Simulation summary

At the a switching path (energies and Berry phases in r2SCAN) level, Zr2CeO6 (Pca21) shows a theoretical polarization switching field of 10.3 MV/cm. At the a switching path (energies and Berry phases in r2SCAN+U) level, Li2AgFeF6 (R3) shows a theoretical polarization switching field of 32.4 MV/cm. At the a switching path (energies and Berry phases in r2SCAN+rVV10) level, Ag2TmSbS4 (C2) shows a theoretical polarization switching field of 9.1 MV/cm. According to a switching path (energies and Berry phases in r2SCAN+rVV10), CuI3 (Cm) has a theoretical polarization switching field of 7.2 MV/cm. At the a switching path (energies and Berry phases in r2SCAN+rVV10) level, K5Ti3O6F5 (P21) shows a theoretical polarization switching field of 4.7 MV/cm. According to a symmetry test for polarity (on r2SCAN's structure), YNa3F6 (P-1) has a theoretical polarization switching field of 0.0 MV/cm. At the a switching path (energies and Berry phases in r2SCAN+rVV10) level, wurtzite-derived Mg2SbN3 (Cmc21) shows a theoretical polarization switching field of 29.7 MV/cm. According to a switching path (energies and Berry phases in r2SCAN), CsSb2F7 (C2) has a theoretical polarization switching field of 4.3 MV/cm. According to a switching path (energies and Berry phases in r2SCAN+D4), ScO2H (Cmc21) has a theoretical polarization switching field of 46.2 MV/cm. According to a switching path (energies and Berry phases in r2SCAN+rVV10), NbKOBr4 (C2) has a theoretical polarization switching field of 6.4 MV/cm. At the a switching path (energies and Berry phases in r2SCAN) level, KTP-type NaTiO5As shows a theoretical polarization switching field of 16.5 MV/cm. According to a symmetry test for polarity (on r2SCAN's structure), GeF3 (P21/c) has a theoretical polarization switching field of 0.0 MV/cm.